* Hf₄Se₃STe₄, 2D slab: PET-OMAD-S (machine-learned potential) (remark: doubtful: the cell and its end members may not have kept one structure) energy of mixing from HfSeTe and HfSTe as such sheets -0.743 meV/atom
* Co₃Ni₂Si₁₀ (space group C2/m), substitutional Al impurity at the Si site (Al_{Si}) (next to 2 Co and 2 Ni), 10% Al: DFT-LDA density of states within about 0.4 eV of the Fermi level 0.294 states/eV per atom
* skippenite (Bi₂Se₂Te) (space group R3̄m), 2D slab, 1 layer: DFT-LDA ionization potential 6.11 eV
* NiAgCu₂ (space group P2₁/m), substitutional Li impurity at the Cu site (Li_{Cu}) (next to 9 Cu and 3 Ni), 12.5% Li: GGA-PBEsol density of states within about 0.4 eV of the Fermi level 0.581 states/eV per atom
* beta-GaSe, substitutional Cl impurity at the Se site (Cl_{Se}), under +2.4% of biaxial strain in the (0001) plane, 1 in 16: PBEsol+D3(BJ) (remark: doubtful: it includes the strain energy of another functional's geometry) substitution energy 0.37 eV
* W(111), 4.6 Å film: GGA-PBE (remark: doubtful: it includes the strain energy of another functional's geometry) surface energy 3.55 J/m² [measured: W (Im-3m): mean surface energy = 2.765 J/m²]
* BiSbSTe2 (space group C2/m), sheet, 2 layers: PBE+D3(BJ) mean distance to the nearest neighbour 2.950 Å, height between the outermost atoms 16.76 Å, mean spacing of the layers 9.767 Å
* Li₃SbTe₄ (space group P4̄3m), substitutional P impurity at the Te site (P_{Te}), 1 in 16: GGA-PBEsol substitution energy 1.81 eV
* BiSbSe3 (space group R3m), sheet, 1 layer: r²SCAN+rVV10 (remark: doubtful: it includes the strain energy of another functional's geometry) energy of formation -0.30 eV per atom
* YSc₂N₃ (space group C2/m), substitutional C impurity at the N site (C_{N}) (site 3 of 4), 1 in 12: GGA-PBE substitution energy 3.65 eV
* Ga₂Al₂Sb₃P (space group P3m1): GGA-PBEsol energy of formation -0.15 eV per atom
* CoPtGeSi(100) (space group P2₁), 9.6 Å film: r²SCAN density of states within about 0.2 eV of the Fermi level 0.524 states/eV per atom